NdRbS2 in R-3m, No. 166 (absolute temperature 300 K) was studied in r2SCAN+rVV10, where its 50% quantile of the κL-weighted phonon frequency distribution for a 100 nm grain size equals 62 cm⁻¹ and its 90% quantile of the κL-weighted phonon frequency distribution for a 100 nm grain size equals 120 cm⁻¹.

Within r2SCAN, V3B2 in P4/mbm, No. 127 is found to have a shortest B–B bond length of 1.79 Å and a nearest-neighbour V–B distance of 2.26 Å.

Electrons in CuSc5S8 in F-43m was studied in r2SCAN+SOC (remark: The undoped crystal's own electrons and holes change the coefficient by 10 μV/K or more up to 10¹⁸ per cm³ at 900 K, and the second set's often at heavier doping and lower temperature too. Those values hang on the gap, and on giving electrons and holes the same relaxation time. r2SCAN usually makes a gap too narrow. HSE06 gives these bands a gap of 2.09 eV), where its maximum PF/τ at 300 K equals 13 ×10¹⁰ W/(m K² s), its maximum PF/τ at 600 K equals 34 ×10¹⁰ W/(m K² s) and its maximum PF/τ at 900 K equals 54 ×10¹⁰ W/(m K² s).

Within PBEsol+U, V3SrO7 in Pmmn, No. 59 is found to have an ion-clamped dielectric constant of 3.97, a lattice contribution to the static dielectric constant of 4.53, an optical refractive index of 1.99, a n_max − n_min of 0.093, a reflectivity below the band gap of 0.110 and an electronic dipole polarizability of 17.7 Å³ per formula unit.